Calculated properties

bixbyite In2O3 (#206), O-site N (NO), overall spin moment 2 μB when the defect charge is +3, 1 μB when it is +2 | r²SCAN (remark: from an extrapolated curve; such values missed their lab check) | energy released on relaxing charge state +2 from the equilibrium geometry of charge state +3 to its own 1.23 eV | SHR in charge state +2, from the geometry of charge state +3 41
4H-SiC (P63mc), vacancy of Si next to interstitial F, on the quasi-cubic site of Si, net spin 2 μB at charge -1 and 1 μB at charge -2 | HISS (remark: the spin is unsure; such values missed their lab check) | energy released on relaxing charge state -1 from the equilibrium geometry of charge state -2 to its own 0.48 eV | SHR in charge state -1, from the geometry of charge state -2 8.8 | 1D effective phonon energy ħΩ, charge -1, -1/-2 CCD 48 meV | energy released on relaxing charge state -2 from the equilibrium geometry of charge state -1 to its own 0.50 eV | SHR in charge state -2, from the geometry of charge state -1 9.1 | 1D effective phonon energy ħΩ, charge -2, -1/-2 CCD 49 meV
Ga1 In1 O4 Zn1 (#10), O-site N adjacent to Zn-site Li (NO–LiZn), cation-ordered structure, O site coordinated by 2 Ga + 2 Zn, average distance 2.03 Å, total magnetic moment 0 μB for q = 0 and 1 μB for q = -1, metastable configuration for q = 0 | r²SCAN (remark: one charge is never the lowest (negative U); a lower electronic state was found; one charge would lose its carrier to a band; such values missed their lab check) | energy released on relaxing charge state 0 from the equilibrium geometry of charge state -1 to its own 0.39 eV | SHR in charge state 0, from the geometry of charge state -1 8.9 | 1D effective phonon energy ħΩ, charge 0, 0/-1 CCD 24 meV | energy released on relaxing charge state -1 from the equilibrium geometry of charge state 0 to its own 0.47 eV | SHR in charge state -1, from the geometry of charge state 0 11 | 1D effective phonon energy ħΩ, charge -1, 0/-1 CCD 30 meV
ordered Hf0.5Zr0.5O2 (#7), O-site C (CO), 2Hf+2Zr-coordinated O site (mean 2.19 Å), net spin polarization 1 μB in the +5 charge state and 0 μB in the +4 charge state | r²SCAN (remark: it has rearranged away from the named sites; one charge is never the lowest (negative U); an unsure charge correction; a lower structure may be missing; such values missed their lab check) | energy released on relaxing charge state +5 from the equilibrium geometry of charge state +4 to its own 1.40 eV | SHR in charge state +5, from the geometry of charge state +4 31 | 1D effective phonon energy ħΩ, charge +5, +5/+4 CCD 40 meV | energy released on relaxing charge state +4 from the equilibrium geometry of charge state +5 to its own 1.51 eV | SHR in charge state +4, from the geometry of charge state +5 31 | 1D effective phonon energy ħΩ, charge +4, +5/+4 CCD 45 meV
wurtzite GaN, Ga-site vacancy adjacent to Ga-site Mg (VGa–MgGa), net magnetization 2 μB (q = 0), 3 μB (q = -1), metastable geometry for q = 0 | HSE06 (remark: may be a broken-symmetry spin state; the spin is unsure; such values missed their lab check) | energy released on relaxing charge state 0 from the equilibrium geometry of charge state -1 to its own 0.52 eV | SHR in charge state 0, from the geometry of charge state -1 13 | 1D effective phonon energy ħΩ, charge 0, 0/-1 CCD 33 meV | energy released on relaxing charge state -1 from the equilibrium geometry of charge state 0 to its own 0.39 eV | SHR in charge state -1, from the geometry of charge state 0 10 | 1D effective phonon energy ħΩ, charge -1, 0/-1 CCD 30 meV
monoclinic HfO2, O-site vacancy adjacent to Hf-site Mg (VO–MgHf), 4-fold Hf-coordinated O site, mean distance 2.20 Å, total magnetic moment 1 μB for q = -1 and 0 μB for q = -2, metastable configuration for q = -1 | r²SCAN (remark: such values missed their lab check) | energy released on relaxing charge state -1 from the equilibrium geometry of charge state -2 to its own 0.95 eV | SHR in charge state -1, from the geometry of charge state -2 29 | 1D effective phonon energy ħΩ, charge -1, -1/-2 CCD 26 meV | energy released on relaxing charge state -2 from the equilibrium geometry of charge state -1 to its own 0.92 eV | SHR in charge state -2, from the geometry of charge state -1 27 | 1D effective phonon energy ħΩ, charge -2, -1/-2 CCD 27 meV
sapphire (Al2O3), native Al interstitial (Al_i), overall spin moment 0 μB when the defect charge is +3, 1 μB when it is +2 | HSE06 (remark: one charge is never the lowest (negative U); such values missed their lab check) | energy released on relaxing charge state +3 from the equilibrium geometry of charge state +2 to its own 3.10 eV | SHR in charge state +3, from the geometry of charge state +2 48 | 1D effective phonon energy ħΩ, charge +3, +3/+2 CCD 61 meV | 1D effective phonon energy ħΩ, charge +2, +3/+2 CCD 56 meV | free-to-bound emission linewidth at 0 K (hole capture in charge state +2) 0.95 eV
rutile TiO2 (#136), Ti-site Hg (HgTi), overall spin moment 1 μB when the defect charge is -1, 0 μB when it is -2 | DD-r²SCAN (remark: one charge is never the lowest (negative U); depends on the cell's size; such values missed their lab check) | energy released on relaxing charge state -1 from the equilibrium geometry of charge state -2 to its own 0.82 eV | SHR in charge state -1, from the geometry of charge state -2 21 | 1D effective phonon energy ħΩ, charge -1, -1/-2 CCD 30 meV | energy released on relaxing charge state -2 from the equilibrium geometry of charge state -1 to its own 0.90 eV | SHR in charge state -2, from the geometry of charge state -1 24 | 1D effective phonon energy ħΩ, charge -2, -1/-2 CCD 30 meV
low quartz (SiO2), O-site vacancy adjacent to Si-site C (VO–CSi), net magnetization 1 μB (q = +1), 0 μB (q = 0), metastable geometry for q = +1 | DD-r²SCAN (remark: one charge is never the lowest (negative U); such values missed their lab check) | energy released on relaxing charge state +1 from the equilibrium geometry of charge state 0 to its own 3.88 eV | energy released on relaxing charge state 0 from the equilibrium geometry of charge state +1 to its own 3.23 eV
h-BN, N-site C (CN), overall spin moment 0 μB when the defect charge is +1, 1 μB when it is 0 | r²SCAN (remark: one charge would lose its carrier to a band; such values missed their lab check) | energy released on relaxing charge state +1 from the equilibrium geometry of charge state 0 to its own 0.16 eV | SHR in charge state +1, from the geometry of charge state 0 1.6 | 1D effective phonon energy ħΩ, charge +1, +1/0 CCD 44 meV | energy released on relaxing charge state 0 from the equilibrium geometry of charge state +1 to its own 0.17 eV | SHR in charge state 0, from the geometry of charge state +1 1.7 | 1D effective phonon energy ħΩ, charge 0, +1/0 CCD 47 meV
cubic diamond (C), B at an interstitial site (B_i), net magnetization 0 μB (q = -1), 1 μB (q = -2), metastable geometry for q = -1 | HISS (remark: the same atoms are lower as another defect; a lower electronic state was found; such values missed their lab check) | energy released on relaxing charge state -1 from the equilibrium geometry of charge state -2 to its own 0.32 eV | SHR in charge state -1, from the geometry of charge state -2 5.4 | 1D effective phonon energy ħΩ, charge -1, -1/-2 CCD 59 meV | energy released on relaxing charge state -2 from the equilibrium geometry of charge state -1 to its own 0.37 eV | SHR in charge state -2, from the geometry of charge state -1 5.2 | 1D effective phonon energy ħΩ, charge -2, -1/-2 CCD 72 meV
w-AlN, Al-site W (WAl), overall spin moment 0 μB when the defect charge is +3, 1 μB when it is +2 | r²SCAN (remark: such values missed their lab check) | energy released on relaxing charge state +3 from the equilibrium geometry of charge state +2 to its own 0.77 eV | SHR in charge state +3, from the geometry of charge state +2 13 | 1D effective phonon energy ħΩ, charge +3, +3/+2 CCD 50 meV | energy released on relaxing charge state +2 from the equilibrium geometry of charge state +3 to its own 0.76 eV | SHR in charge state +2, from the geometry of charge state +3 13 | 1D effective phonon energy ħΩ, charge +2, +3/+2 CCD 49 meV
periclase (MgO), O-site N (NO), overall spin moment 1 μB when the defect charge is +2, 2 μB when it is +1 | HSE06 (remark: one charge is never the lowest (negative U); a lower electronic state was found; such values missed their lab check) | energy released on relaxing charge state +1 from the equilibrium geometry of charge state +2 to its own 5.63 eV
monoclinic Ga2O3, O-site vacancy adjacent to Ga-site Zr (VO–ZrGa), Ga site with 6 O neighbours at a mean 2.00 Å and O site with 3 Ga neighbours at a mean 1.87 Å, magnetic moment 0 μ_B at q = +1 and 1 μ_B at q = 0 | DD-r²SCAN (remark: the pair isn't bound at some charges; from an extrapolated curve; such values missed their lab check) | energy released on relaxing charge state 0 from the equilibrium geometry of charge state +1 to its own 1.45 eV | SHR in charge state 0, from the geometry of charge state +1 48
beta-Si3N4 (#176), Si-site P adjacent to Si-site P (PSi–PSi), net magnetization 1 μB (q = +1), 0 μB (q = 0), metastable geometry for q = 0 | r²SCAN (remark: one charge is never the lowest (negative U); such values missed their lab check) | energy released on relaxing charge state +1 from the equilibrium geometry of charge state 0 to its own 1.43 eV | SHR in charge state +1, from the geometry of charge state 0 32 | 1D effective phonon energy ħΩ, charge +1, +1/0 CCD 40 meV | energy released on relaxing charge state 0 from the equilibrium geometry of charge state +1 to its own 1.36 eV | SHR in charge state 0, from the geometry of charge state +1 30 | 1D effective phonon energy ħΩ, charge 0, +1/0 CCD 40 meV
hexagonal La2O3 (#164), O-site C (CO), net magnetization 1 μB (q = +1), 2 μB (q = 0), metastable geometry for q = 0 | HSE06 (remark: one charge is never the lowest (negative U); from an extrapolated curve; such values missed their lab check) | energy released on relaxing charge state 0 from the equilibrium geometry of charge state +1 to its own 1.10 eV | SHR in charge state 0, from the geometry of charge state +1 46
diamond-cubic Ge, Si-vacancy complex (VGe–SiGe), overall spin moment 1 μB when the defect charge is -1, 2 μB when it is -2 | HISS (remark: the spin is unsure; the pair isn't bound at some charges; such values missed their lab check) | energy released on relaxing charge state -1 from the equilibrium geometry of charge state -2 to its own 0.02 eV | SHR in charge state -1, from the geometry of charge state -2 2.7 | 1D effective phonon energy ħΩ, charge -1, -1/-2 CCD 8 meV | energy released on relaxing charge state -2 from the equilibrium geometry of charge state -1 to its own 0.19 eV | SHR in charge state -2, from the geometry of charge state -1 20 | 1D effective phonon energy ħΩ, charge -2, -1/-2 CCD 10 meV
zinc-blende CdTe, Cd-site Ag (AgCd), overall spin moment 1 μB when the defect charge is 0, 0 μB when it is -1 | HSE06 (remark: such values missed their lab check) | energy released on relaxing charge state 0 from the equilibrium geometry of charge state -1 to its own 0.07 eV | SHR in charge state 0, from the geometry of charge state -1 5.7 | 1D effective phonon energy ħΩ, charge 0, 0/-1 CCD 7 meV | energy released on relaxing charge state -1 from the equilibrium geometry of charge state 0 to its own 0.08 eV | SHR in charge state -1, from the geometry of charge state 0 6.5 | 1D effective phonon energy ħΩ, charge -1, 0/-1 CCD 9 meV
diamond cubic Si (#227), substitutional Te adjacent to substitutional Pt (TeSi–PtSi), overall spin moment 0 μB when the defect charge is +2, 1 μB when it is +1 | HSE06 (remark: such values missed their lab check) | energy released on relaxing charge state +2 from the equilibrium geometry of charge state +1 to its own 0.14 eV | SHR in charge state +2, from the geometry of charge state +1 7.9 | 1D effective phonon energy ħΩ, charge +2, +2/+1 CCD 17 meV | energy released on relaxing charge state +1 from the equilibrium geometry of charge state +2 to its own 0.13 eV | SHR in charge state +1, from the geometry of charge state +2 7.9 | 1D effective phonon energy ħΩ, charge +1, +2/+1 CCD 17 meV
zinc-blende InP, In-site Ta (TaIn), overall spin moment 0 μB when the defect charge is +2, 1 μB when it is +1 | HISS (remark: such values missed their lab check) | energy released on relaxing charge state +2 from the equilibrium geometry of charge state +1 to its own 0.19 eV | SHR in charge state +2, from the geometry of charge state +1 7.7 | 1D effective phonon energy ħΩ, charge +2, +2/+1 CCD 23 meV | energy released on relaxing charge state +1 from the equilibrium geometry of charge state +2 to its own 0.18 eV | SHR in charge state +1, from the geometry of charge state +2 7.4 | 1D effective phonon energy ħΩ, charge +1, +2/+1 CCD 23 meV
wurtzite ZnO, H at an interstitial site adjacent to Zn-site In (H_i–In_Zn), net magnetization 1 μB (q = +1), 0 μB (q = 0), metastable geometry for q = 0 | HISS (remark: one charge is never the lowest (negative U); the pair isn't bound at some charges; such values missed their lab check) | energy released on relaxing charge state +1 from the equilibrium geometry of charge state 0 to its own 0.85 eV | SHR in charge state +1, from the geometry of charge state 0 26 | 1D effective phonon energy ħΩ, charge +1, +1/0 CCD 28 meV | energy released on relaxing charge state 0 from the equilibrium geometry of charge state +1 to its own 0.64 eV | SHR in charge state 0, from the geometry of charge state +1 19 | 1D effective phonon energy ħΩ, charge 0, +1/0 CCD 27 meV
zinc-blende Si0.5Ge0.5 (#216), Si-site vacancy adjacent to Si-site P (VSi–PSi), alloy with ordered site occupancy, spin-only moment 1 μ_B at charge state -2, 0 μ_B at charge state -3 | DD-r²SCAN (remark: the same atoms are lower as another defect; such values missed their lab check) | energy released on relaxing charge state -2 from the equilibrium geometry of charge state -3 to its own 0.12 eV | SHR in charge state -2, from the geometry of charge state -3 9.3 | 1D effective phonon energy ħΩ, charge -2, -2/-3 CCD 13 meV | energy released on relaxing charge state -3 from the equilibrium geometry of charge state -2 to its own 0.13 eV | SHR in charge state -3, from the geometry of charge state -2 9.9 | 1D effective phonon energy ħΩ, charge -3, -2/-3 CCD 13 meV
rutile SnO2, Sn-site Ca (CaSn), net magnetization 2 μB (q = +2), 3 μB (q = +1), metastable geometry for q = +2 | HISS (remark: may be a broken-symmetry spin state; the spin is unsure; such values missed their lab check) | energy released on relaxing charge state +2 from the equilibrium geometry of charge state +1 to its own 1.32 eV | SHR in charge state +2, from the geometry of charge state +1 40 | 1D effective phonon energy ħΩ, charge +2, +2/+1 CCD 28 meV | energy released on relaxing charge state +1 from the equilibrium geometry of charge state +2 to its own 1.43 eV | SHR in charge state +1, from the geometry of charge state +2 39 | 1D effective phonon energy ħΩ, charge +1, +2/+1 CCD 32 meV